{"compound": "LaAsTe", "space_group": "Pnma", "system": "electrons", "method": "HSE06+SOC", "highest power factor over relaxation time (300 K) [×10¹⁰ W/(m K² s)]": 5.6, "highest power factor over relaxation time (600 K) [×10¹⁰ W/(m K² s)]": 17, "highest power factor over relaxation time (900 K) [×10¹⁰ W/(m K² s)]": 29}
{"compound": "magnesium tantalum vanadium oxide Mg2Ta2VO8", "space_group": "C2/c", "method": "r2SCAN+U and HSE06", "strongest infrared line [cm-1]": 479, "strongest infrared line's intensity [km/mol]": 1567, "total infrared intensity [km/mol]": 11295, "highest polar longitudinal frequency [cm-1]": 859}
{"compound": "CdIn4As4Se", "space_group": "R3m", "system": "temperature: 600 K", "method": "r2SCAN+rVV10", "frequency below which heat is carried in 100 nm grains (50%) [cm-1]": 48, "frequency below which heat is carried in 100 nm grains (90%) [cm-1]": 103}
{"compound": "neodymium iridium boride NdIr2B2", "space_group": "Fddd", "method": "r²SCAN", "compliances at 0 K (S11) [1/TPa]": 16.2, "compliances at 0 K (S22) [1/TPa]": 4.33, "compliances at 0 K (S33) [1/TPa]": 12.5, "compliances at 0 K (S12) [1/TPa]": -3.13, "compliances at 0 K (S13) [1/TPa]": -11.1, "compliances at 0 K (S23) [1/TPa]": 0.21}
{"compound": "alpha-Al2O3", "space_group": "R-3c", "system": "Al 2p3/2 core level", "method": "HSE06", "binding energy from the valence band top [eV]": 70.90}
{"compound": "PbCrO(BO3)", "space_group": "Pnma", "method": "r2SCAN+U", "rms displacement along one axis at 0 K (Pb) [Å]": 0.033, "rms displacement along one axis at 0 K (Cr) [Å]": 0.036, "rms displacement along one axis at 0 K (B) [Å]": 0.051, "rms displacement along one axis at 0 K (O) [Å]": 0.055}
{"compound": "Ba3Fe2TeO9", "space_group": "P63mc", "system": "temperature: 600 K", "method": "r2SCAN+U", "lattice thermal conductivity [W/(m K)]": 1.5, "isotopically pure lattice thermal conductivity [W/(m K)]": 1.6, "lattice thermal conductivity in 100 nm grains [W/(m K)]": 1.4, "lattice thermal diffusivity [mm²/s]": 0.55, "isochoric heat capacity [MJ/(m³ K)]": 2.84, "heat capacity weighted anharmonic linewidth percent of frequency": 5.4}
{"compound": "Cu2ZnSiSeS3", "space_group": "Cm", "system": "at 300 K", "method": "r²SCAN", "frequency below which heat is carried (50%) [cm-1]": 36, "frequency below which heat is carried (90%) [cm-1]": 65}